Simulation summary

gas-phase ion-pair formation e⁻ + GeMe(OMe)2 → Ge(OMe)2⁺ (rearranged) + CH3⁻ + e⁻ | r2SCAN-D4//ωB97X-D3(BJ) (remark: not checked against measurements) | thermochemical threshold energy at 0 K: 9.91 eV
gaseous AlCl2(OiPr), name: dichloro(isopropoxo)aluminium | ωB97M-V//ωB97X-D3(BJ) (remark: not checked against measurements) | vertical ionization energy: 10.68 eV | adiabatic ionization energy: 9.80 eV | adiabatic electron affinity: 0.82 eV | anion vertical detachment energy: 2.20 eV
gas-phase dissociative ionization e⁻ + GaMe(AsH3) → Ga(AsH3)⁺ + CH3 + 2 e⁻ | B2GP-PLYP-D3(BJ)//ωB97X-D3(BJ) (remark: not checked against measurements) | thermochemical threshold energy at 0 K: 7.91 eV
InGaZnO4 (P2/m), Sn on Ga's site next to interstitial O, Ga and Zn ordered in rows, charge 0, spin 1/2, about C1 symmetry, nucleus: O with 1 Ga at 1.84 Å, 2 Zn at 2.14 to 2.15 Å and 1 In at 2.38 Å, with the most spin | r2SCAN on HSE06 geometries (remark: this charge is never the stable one) | quadrupole coupling eQVzz/h of ¹⁷O: -6.94 MHz | net spin on the atom (in its Voronoi cell): 0.490 electrons